DFT results

amorphous InGaZnO4 (cooled at 270 K/ps), O atom (bonded to 1 In, 1 Ga and 1 Zn; 3.18 Å from the defect) at interstitial H (charge +1; as a hydroxyl; nearest metals Zn at 2.5 Å, Ga at 2.6 Å, In at 2.6 Å, Zn at 2.9 Å and In at 3.1 Å) by r²SCAN (remark: not checked against measurements; a learned potential made the glass; without the cell's charged background, about 0.2 eV higher per unit of positive charge; with the core hole its sign may differ) => O 1s XPS binding energy shift (initial-state approximation) referenced to the mean of all O sites in the defect-free film 0.19 eV, O 1s BE shift (initial state only, same atom, defective minus pristine) 0.19 eV